Calculated properties

Within r2SCAN, tetragonal intermetallic CaGa₂Al₆ (P4/mmm) is found to have a ρλ along the worst axis of 19.9 ×10⁻¹⁶ Ω m².
Within r2SCAN, BaPtH6 (R-3m) is found to have a Ba 5p PDOS per atom integrated over occupied states of 6.0, a DOS-weighted average of E − E_VBM over occupied Ba 5p states of -11.18 eV, a Pt 5d PDOS per atom integrated over occupied states of 8.8, a DOS-weighted average of E − E_VBM over occupied Pt 5d states of -2.52 eV, a H 1s PDOS per atom integrated over occupied states of 1.3 and a DOS-weighted average of E − E_VBM over occupied H 1s states of -2.20 eV.
Within r2SCAN, orthorhombic Sc₂GeSe (Pmmn) is found to have an average volume per atom of 20.9 Å³/atom.
Within r2SCAN, tetragonal intermetallic Mg₂Au₂Bi (P4/mbm) is found to have an imaginary dielectric function ε2 (interband only) at 3 eV of 9.8 and an imaginary dielectric function ε2 (interband only) at 5 eV of 4.4.
orthorhombic Bi₂NpO₆ (bismuth neptunium oxide) (Pnnm) was studied in r2SCAN, where its density of states effective mass for electrons equals 6.2 m_e, its effective density of states in the conduction band at 300 K equals 3.9e+20 per cm³, its energy of the next same-spin conduction band above the lowest conduction band equals 0.00 eV, its energy distance to the bottom of the conduction band of opposite spin equals 0.11 eV, its valence-band density-of-states effective mass equals 19 m_e and its effective DOS Nv (T = 300 K) equals 2.1e+21 per cm³.
cubic intermetallic Mo₆AlSn (Pm3̄) was studied in r2SCAN, where its average volume per atom equals 15.9 Å³/atom.
orthorhombic intermetallic Zr₆MoZn₅ (Cmmm) was studied in r2SCAN, where its real part of the dielectric constant at a wavelength of 633 nm equals 8.8 and its imaginary part of the dielectric function at 633 nm equals 26.
Within r2SCAN, tetragonal LaAsS (I4/mmm) is found to have a La 5d PDOS at EF (states/eV/La atom) of 0.016, a La 4f PDOS at EF (states/eV/La atom) of 0.011, an As 4s PDOS at EF (states/eV/As atom) of 0.020, an As 4p PDOS at EF (states/eV/As atom) of 0.20 and a S 3p PDOS at EF (states/eV/S atom) of 0.009.
Within r2SCAN, YTi2CoIr (I4mm) is found to have a Vzz(Co) of -4.03 ×10²¹ V/m², an EFG asymmetry (Co) of 0.00, a Co NQCC (absolute value) of 40.9 MHz and a highest-frequency Co NQR line of 8.77 MHz.
Hf2TiSi2 (P4/mbm) was studied in r2SCAN, where its Hf 5d PDOS per atom integrated over occupied states equals 3.3, its EF-referenced center of mass of the occupied Hf 5d partial DOS equals -2.31 eV, its Ti 3d PDOS per atom integrated over occupied states equals 2.9, its EF-referenced center of mass of the occupied Ti 3d partial DOS equals -1.23 eV, its Si 3p PDOS per atom integrated over occupied states equals 3.0 and its EF-referenced center of mass of the occupied Si 3p partial DOS equals -3.35 eV.
Within r2SCAN, orthorhombic Ta₄GaC₂ (tantalum gallium carbide) (Cmcm) is found to have a DOS(EF) (with SOC) of 0.35 per eV per atom.
rhombohedral intermetallic BaIr₂PdGa₄ (R3̄m) was studied in r2SCAN, where its average Bader charge of Ba equals 1.20 e, its average Bader charge of Ir equals -1.24 e, its average Bader charge of Pd equals -0.37 e and its average Bader charge of Ga equals 0.41 e.
rhombohedral intermetallic La₂IrZn₁₆ (R3m) was studied in r2SCAN, where its Zn 3d PDOS per atom integrated over occupied states equals 10 and its EF-referenced center of mass of the occupied Zn 3d partial DOS equals -7.58 eV.
Within r2SCAN with spin–orbit coupling, Sr4GeTeI2 (P2/m) is found to have a valence-band spin splitting of 0.00 meV, a k-linear spin-splitting coefficient of the valence band of 0.00 eV Å, a spin-splitting energy ΔE (CB) of 0.00 meV and a conduction band spin splitting parameter αc of 0.00 eV Å.
orthorhombic Zr₄BN (Imma) was studied in r2SCAN, where its imaginary dielectric function ε2 (interband only) at 0.5 eV equals 47, its imaginary dielectric function ε2 (interband only) at 0.75 eV equals 44, its imaginary dielectric function ε2 (interband only) at 1 eV equals 44, its imaginary dielectric function ε2 (interband only) at 1.25 eV equals 34, its imaginary dielectric function ε2 (interband only) at 1.5 eV equals 24 and its imaginary dielectric function ε2 (interband only) at 2 eV equals 15.
Within r2SCAN, Sc4CoRh3 (P4/mmm) is found to have an average Bader charge of Sc of 1.54 e, an average Bader charge of Co of -1.39 e and an average Bader charge of Rh of -1.59 e.
monoclinic BaSiAs₂ (C2/c) was studied in r2SCAN+rVV10, where its formation energy per atom equals -0.83 eV per atom.
Within r2SCAN, the 121Sb Mössbauer resonance in tetragonal Mg₂Sb (magnesium antimonide) (P4/nmm) is found to have a Sb Mössbauer isomer shift with respect to InSb of 0.38 mm/s, a nuclear quadrupole coupling constant of antimony of 0.31 mm/s, a Vzz(Sb) of -0.71 ×10²¹ V/m² and an EFG asymmetry (Sb) of 0.00.
Within r2SCAN+U, trigonal AgMn₂Cl₆ (silver manganese chloride) (P3̄1m) is found to have an Ag atomic magnetic moment μ(Ag) of -0.20 μ_B and a Mn atomic magnetic moment μ(Mn) of 4.35 μ_B.
tetragonal intermetallic AgAu₅Al (P4/mmm) was studied in r2SCAN, where its reflectance (λ = 450 nm) equals 60 %, its reflectance (λ = 550 nm) equals 81 %, its reflectance (λ = 633 nm) equals 86 % and its reflectance (λ = 650 nm) equals 87 %.
Within r2SCAN, Au2SbSe (Cm) is found to have a DOS(EF) (with SOC) of 0.26 per eV per atom.
Within r2SCAN, cubic Ca₆BiO₈ (calcium bismuth oxide) (Fm3̄m) is found to have an average QTAIM atomic volume of Ca of 12.0 Å^3, an average QTAIM atomic volume of Bi of 14.9 Å^3 and an average QTAIM atomic volume of O of 17.0 Å^3.
Within r2SCAN, cubic thorium sesquicarbide (Th₂C₃) (I4̄3d) is found to have a Th 6d PDOS per atom integrated over occupied states of 2.3, an EF-referenced center of mass of the occupied Th 6d partial DOS of -3.14 eV, a Th 5f PDOS per atom integrated over occupied states of 0.6, an EF-referenced center of mass of the occupied Th 5f partial DOS of -1.78 eV, a C 2p PDOS per atom integrated over occupied states of 3.0 and an EF-referenced center of mass of the occupied C 2p partial DOS of -3.93 eV.
Within HSE06, tetragonal Rb₄AsCl (I4₁/amd) is found to have a calculated minimum direct band gap of 0.70 eV and a calculated band gap in the presence of spin-orbit coupling of 0.54 eV.